Calculated properties

gas-phase reaction Hf(SiCl3)(NMe2)3 → Hf(NMe2)3 + SiCl3 | a collision-limit estimate on r2SCAN-D4//PBE0-D3(BJ) (remark: not checked against measurements) | log10 of an upper bound on the high-pressure rate constant in s⁻¹ at 200 °C -14.9 | log10 of an upper bound on the high-pressure rate constant in s⁻¹ at 300 °C -8.8 | log10 of an upper bound on the high-pressure rate constant in s⁻¹ at 400 °C -4.5
the gas-phase reaction IrCp(CO)(py) → IrCp(CO) + pyridine, py: pyridine | a collision-limit estimate on PBE0-D3(BJ) (remark: not checked against measurements; a ground state's spin is unsure) | log10 of an upper bound on the high-pressure rate constant in s⁻¹ at 200 °C 0.2 | log10 of an upper bound on the high-pressure rate constant in s⁻¹ at 300 °C 3.6 | log10 of an upper bound on the high-pressure rate constant in s⁻¹ at 400 °C 5.9
gas-phase reaction HfCl3I → HfCl2I + Cl | a collision-limit estimate on r2SCAN-D4//PBE0-D3(BJ) (remark: not checked against measurements) | log10 of an upper bound on the high-pressure rate constant in s⁻¹ at 200 °C -38.5 | log10 of an upper bound on the high-pressure rate constant in s⁻¹ at 300 °C -28.8 | log10 of an upper bound on the high-pressure rate constant in s⁻¹ at 400 °C -21.9
gas-phase reaction AsBr → As + Br | a collision-limit estimate on CCSD(T)//PBE0-D3(BJ) (remark: not checked against measurements) | log10 of an upper bound on the high-pressure rate constant in s⁻¹ at 200 °C -12.0 | log10 of an upper bound on the high-pressure rate constant in s⁻¹ at 300 °C -7.4 | log10 of an upper bound on the high-pressure rate constant in s⁻¹ at 400 °C -4.2
gas-phase reaction WO(NEt2)4 → WO(NEt2)3 + NEt2 | a collision-limit estimate on ωB97M(2)//PBE0-D3(BJ) (remark: not checked against measurements) | log10 of an upper bound on the high-pressure rate constant in s⁻¹ at 200 °C -5.3 | log10 of an upper bound on the high-pressure rate constant in s⁻¹ at 300 °C -0.5 | log10 of an upper bound on the high-pressure rate constant in s⁻¹ at 400 °C 2.9
gas-phase reaction VO(OiPr)3 → VO(OiPr)2 + OiPr | a collision-limit estimate on r2SCAN-D4//PBE0-D3(BJ) (remark: not checked against measurements) | log10 of an upper bound on the high-pressure rate constant in s⁻¹ at 200 °C -19.6 | log10 of an upper bound on the high-pressure rate constant in s⁻¹ at 300 °C -12.3 | log10 of an upper bound on the high-pressure rate constant in s⁻¹ at 400 °C -7.1
gas-phase reaction TeBr2 → TeBr + Br | a collision-limit estimate on PBE0-D3(BJ) (remark: not checked against measurements; spin-orbit coupling is treated only roughly) | log10 of an upper bound on the high-pressure rate constant in s⁻¹ at 200 °C -6.8 | log10 of an upper bound on the high-pressure rate constant in s⁻¹ at 300 °C -2.9 | log10 of an upper bound on the high-pressure rate constant in s⁻¹ at 400 °C -0.2
the gas-phase reaction Li(OEt) → Li + OEt | a collision-limit estimate on ωB97M-V//PBE0-D3(BJ) (remark: not checked against measurements) | log10 of an upper bound on the high-pressure rate constant in s⁻¹ at 200 °C -24.4 | log10 of an upper bound on the high-pressure rate constant in s⁻¹ at 300 °C -17.2 | log10 of an upper bound on the high-pressure rate constant in s⁻¹ at 400 °C -12.2